compound  space group  case  functional  remark  binding energy of interstitial I to the vacancy (positive if they attract, without zero-point energy) [eV]  binding energy of interstitial I to the vacancy (positive if they attract, with zero-point energy from r2SCAN) [eV]
cubic OsAl  Pm-3m, No. 221  one I atom captured by the Al monovacancy, iodine with 8 Os and 6 Al in its coordination shell  r²SCAN+rVV10 on rescaled r²SCAN geometries  not checked against measurements; the lowest interstitial has a host atom off its site, which may take a high barrier to reach; the small cell strains the interstitial, raising its energy; the lone vacancy reconstructs, with one Os atom moved from its own site to a site of Al  8.94  8.94